Calculated properties

DFT (LDA) predicts that La₂NbO₈Ta [Cm, #8] (remark: doubtful: it includes the strain energy of another functional's geometry) has a ΔHf of -3.57 eV atom⁻¹.
PET-OMAD-S (machine-learned potential) predicts that Cd₄SeTe₃ [I-42m, #121] has a ΔHf of -0.42 eV atom⁻¹.
rSCAN gives Ba2RuBO6 [Fm-3m] (remark: not the ground state; doubtful: it includes the strain energy of another functional's geometry) a ΔHf of -1.82 eV atom⁻¹.
DFT-PBEsol predicts that Co₂FePb [Fm-3m, #225] has a ΔHf of 0.35 eV atom⁻¹.
DFT-r2SCAN predicts that CdMg₄S₂Se₃ [Imm2, #44] has a ΔHf of -1.40 eV atom⁻¹.
DFT-PBEsol predicts that AlGeSc [I4/mmm, #139] has a ΔHf of -0.64 eV atom⁻¹.
rSCAN gives HfSn2S3Se3 [P3m1] (remark: doubtful: it includes the strain energy of another functional's geometry) a ΔHf of -0.85 eV atom⁻¹.
AM05 predicts that Li2MgIr3Ni3Ga3 [Imm2] (remark: doubtful: it includes the strain energy of another functional's geometry) has a ΔHf of -0.36 eV atom⁻¹.
OFR2 predicts that AuSiY [P-62m, #189] has a ΔHf of -0.84 eV atom⁻¹.
rev-vdW-DF2 predicts that AlSiW₆ [Pm-3, #200] has a ΔHf of -0.07 eV atom⁻¹.
RPA@r²SCAN predicts that F₆NiSr [R-3, #148] (remark: doubtful: it includes the strain energy of another functional's geometry) has a ΔHf of -2.50 eV atom⁻¹.
DFT-HSE06 predicts that BaGeHIn [P3m1, #156] has a ΔHf of -0.51 eV atom⁻¹.
PET-OMAD-S (machine-learned potential) predicts that Rh₃YZr₂ [P4/mmm, #123] has a ΔHf of -0.80 eV atom⁻¹.
AM05 predicts that AuInSn [I4/mmm, #139] has a ΔHf of -0.08 eV atom⁻¹.
DFT-PBEsol gives AlGaO₄Zn [Imma, #74] a ΔHf of -2.27 eV atom⁻¹.
SCAN+rVV10 gives Ca₂MgTe₃ [P-3m1, #164] a ΔHf of -1.52 eV atom⁻¹.
revTPSS predicts that scheelite-type strontium molybdate(VI) [I4₁/a, #88] (remark: doubtful: it includes the strain energy of another functional's geometry) has a ΔHf of -2.50 eV atom⁻¹. In experiments on it, the formation enthalpy is -1559 kJ/mol (tetragonal).
PET-OMat-S (machine-learned potential) predicts that C₄TaTi₂W [Pmm2, #25] has a ΔHf of -0.18 eV atom⁻¹.
DFT-PBEsol gives AlVO₄ (aluminum orthovanadate) [F-43m, #216] a ΔHf of -2.66 eV atom⁻¹.
DFT-PBEsol predicts that CsSbSn [P3m1, #156] has a ΔHf of -0.36 eV atom⁻¹.
WC gives FeGeRuTi [F-43m, #216] a ΔHf of -0.59 eV atom⁻¹.
rSCAN gives Na5BrI4 [I4/mmm] (remark: doubtful: it includes the strain energy of another functional's geometry) a ΔHf of -1.63 eV atom⁻¹.
PET-MAD-S 1.6+D3(BJ) (machine-learned potential) gives Hf2S3Se [C2/m] a ΔHf of -1.81 eV atom⁻¹.
DFT-PBEsol predicts that SrAg2PtGe [I4mm] has a ΔHf of -0.38 eV atom⁻¹.